First-principles data

formula, symmetry, case, method, remark, result
K2NiF4-type distrontium stannate, "I4/mmm, tetragonal", -0.75% equibiaxial strain in (001), rigid-ion Morse (force field), -, total energy per atom referenced to zero strain 1.248 meV/atom; mean in-plane stress σ∥ (positive = tensile) -1.810 GPa
HfTiO₄ (hafnium titanate), "Pc, monoclinic", "under biaxial strain of -2.4% in the (001) plane, other dimensions fixed", DFT-PBEsol, -, total energy per atom referenced to zero strain 20.06 meV/atom; mean in-plane stress σ∥ (positive = tensile) -13.00 GPa
CoNi₆Cu, "P4/mmm, tetragonal", +1.6% strain applied along the [001] axis, EAM (force field), -, total energy per atom referenced to zero strain 1.144 meV/atom; stress along the uniaxial loading direction (positive for tension) 2.107 GPa
Sr₂TiRuO₆, "P4/mmm, tetragonal", -1.5% equibiaxial strain in (001), SevenNet-0 (machine-learned potential), -, total energy per atom referenced to zero strain 4.974 meV/atom; mean in-plane stress σ∥ (positive = tensile) -4.439 GPa
4H-germanium, -, -1.5% equibiaxial strain in (0001), GFN1-xTB (tight binding), -, total energy per atom referenced to zero strain 5.004 meV/atom; mean in-plane stress σ∥ (positive = tensile) -2.221 GPa
GaIn₃N₄, "Pm, monoclinic", +2% equibiaxial strain in (001), PET-MAD-S 1.6 (machine-learned potential), -, total energy per atom referenced to zero strain 8.930 meV/atom; mean in-plane stress σ∥ (positive = tensile) 4.891 GPa
Si2GeO6, C222, -1.6% biaxial strain in the (001) plane, SevenNet-0 (machine-learned potential), -, total energy per atom referenced to zero strain 2.805 meV/atom; mean in-plane stress σ∥ (positive = tensile) -1.874 GPa
Ba₂ZrTiO₆, "Fm3̄m, cubic", +1.6% equibiaxial strain in (110), rigid-ion Morse (force field), -, total energy per atom referenced to zero strain 6.918 meV/atom; mean in-plane stress σ∥ (positive = tensile) 4.936 GPa
MnFe₂Co₈Ni, "Cmm2, orthorhombic", -1.2% equibiaxial strain in (001), SevenNet-l3i5 (machine-learned potential), -, total energy per atom referenced to zero strain 1.204 meV/atom; mean in-plane stress σ∥ (positive = tensile) -1.480 GPa
SrAgAs, "P6₃/mmc, hexagonal", +2.4% strain applied along the [11̄00] axis, PBE+D3(BJ), -, total energy per atom referenced to zero strain 4.358 meV/atom; stress along the uniaxial loading direction (positive for tension) 2.443 GPa
TiSiO₄ (titanium orthosilicate), "P2, monoclinic", +2.4% equibiaxial strain in (001), rigid-ion Morse (force field), -, total energy per atom referenced to zero strain 2.233 meV/atom; mean in-plane stress σ∥ (positive = tensile) 0.978 GPa
MoFeB8, C2/m, -0.75% uniaxial strain along [010], MACE-MPA-0 (machine-learned potential), -, total energy per atom referenced to zero strain 0.558 meV/atom; stress along the uniaxial loading direction (positive for tension) -2.996 GPa
In₄TeSe₂S, "Fmm2, orthorhombic", "under biaxial strain of -3% in the (001) plane, other dimensions fixed", DFT-PBE, -, total energy per atom referenced to zero strain 11.26 meV/atom; mean in-plane stress σ∥ (positive = tensile) -2.164 GPa
InGaPSb, "Pmm2, orthorhombic", +2.4% equibiaxial strain in (100), SevenNet-l3i5+D3(BJ) (machine-learned potential), -, total energy per atom referenced to zero strain 8.658 meV/atom; mean in-plane stress σ∥ (positive = tensile) 2.096 GPa
InTe, C2/m, -1.5% biaxial strain in the (001) plane, PBE+D3, doubtful: it relaxed to a cell whose proportions differ from the given one's by over 8%, total energy per atom referenced to zero strain 2.133 meV/atom; mean in-plane stress σ∥ (positive = tensile) -0.697 GPa
Sn₂GePb, "Pmm2, orthorhombic", strained +1.2% in shear between [010] and [001], PET-OMAD-S (machine-learned potential), -, total energy per atom referenced to zero strain 0.288 meV/atom; τ_shear 0.249 GPa